Calculated properties

| compound | space group | method | minimum optical phonon frequency ω_min at the Γ point (imaginary modes negative) [1/cm] |
|---|---|---|---|
| HgZn3S2Te2 | #156 | SG4 | 13.00 |
| ScIn3AlN5 | R3m | SevenNet-l3i5 (machine-learned potential) | 53.71 |